Computed values

We ran r2SCAN+rVV10 on BaSrMgSbAs in Cmc21 and found that its bulk modulus is 37 GPa.

We ran r2SCAN+U+rVV10 on In4CrCl7 in C2/m and found that its spin polarisation of current is 72 %.

When Cu2CrS4 in P-42m is calculated with r2SCAN+rVV10, the bulk over shear modulus is 1.77, the longitudinal sound speed is 3.95 km/s, the transverse sound speed is 2.24 km/s, the mean sound speed is 2.49 km/s, the Debye temperature is 274 K and the minimum lattice thermal conductivity is 0.64 W/(m K).

When Na3Ca2PaS6 in C2/m is calculated with r²SCAN, the distance to the next valence band is 0.13 eV.

We ran HSE on CuS2Cl6 in P-1 and found that its sizes of the largest moments within atomic spheres (Cu) is 0.55 μB.

We ran r²SCAN on Mn2Pt3Cu in Pmmm and found that its quadrupole coupling size (Cu) is 5.64 MHz and its highest NQR line (Cu) is 2.97 MHz.

When MgZn2Ga3 in R-3m is calculated with r²SCAN, the interband ε2 (0.5 eV) is 174, the interband ε2 (0.75 eV) is 103, the interband ε2 (1 eV) is 78, the interband ε2 (1.25 eV) is 56, the interband ε2 (1.5 eV) is 43 and the interband ε2 (2 eV) is 23.

When C14H20CaO2 in Fdd2 is calculated with r2SCAN+rVV10, the field gradient Vzz (Ca) is 2.35 ×10²¹ V/m², the field gradient's asymmetry (Ca) is 0.17, the quadrupole coupling size (Ca) is 2.32 MHz, the highest NQR line (Ca) is 0.496 MHz, the field gradient Vzz (O) is -19.0 ×10²¹ V/m² and the field gradient's asymmetry (O) is 0.83.